CaLaCuSi₃ in #69 by r2SCAN meta-GGA → real part of the dielectric constant at a wavelength of 633 nm 9.1, ε2 at 633 nm 17